First-principles data

C5H4AgN2O6Re in P21/c by r2SCAN+rVV10 => elastic constant (C11) 32.9 GPa, elastic constant (C12) 18.7 GPa, elastic constant (C13) 23.3 GPa, elastic constant (C22) 22.4 GPa, elastic constant (C23) 13.3 GPa, elastic constant (C33) 59.5 GPa
CoSb₂ in Pnnm by r2SCAN => states at the Fermi level per eV per atom of its element (Co 3d) 0.46, states at the Fermi level per eV per atom of its element (Sb 5s) 0.016, states at the Fermi level per eV per atom of its element (Sb 5p) 0.16
Bi₂CaMgNa₂ in Pmc2₁ by r2SCAN shifted to the HSE06 gap+SOC => calculated onset above band gap 0.31 eV, onset of direct absorption at 10 per μm 1.63 eV, direct absorption at 589 nm 26 per μm, efficiency of an ideal solar cell 0.5 μm thick by direct absorption 0.3 %
La₃Sc in I4/mmm by r2SCAN => electrons per atom (filled shells, La 5d) 2.5, band centre from the Fermi level (filled shells, La 5d) -0.89 eV, electrons per atom (filled shells, La 4f) 0.1, band centre from the Fermi level (filled shells, La 4f) -0.51 eV, electrons per atom (filled shells, Sc 3d) 1.5, band centre from the Fermi level (filled shells, Sc 3d) -0.68 eV
Se₂Te₅Y₅ in C2/m by r2SCAN+rVV10 => field gradient Vzz (Se) -3.21 ×10²¹ V/m², field gradient's asymmetry (Se) 0.21
Mo₄PdV₅ in P4/mmm by r2SCAN => states at the Fermi level per eV per atom of its element (V 3d) 0.84, states at the Fermi level per eV per atom of its element (Mo 4d) 0.43, states at the Fermi level per eV per atom of its element (Pd 4d) 0.40
B₂TaV in Amm2 by r2SCAN => colour CIELAB (L*) 75, colour CIELAB (a*) 5, colour CIELAB (b*) 5, colour CIELAB (C*) 7
La₂Mg₆Y in P6/mmm by r2SCAN => wavelength (dip in reflectance) 690 nm, reflectance (dip in reflectance) 65 %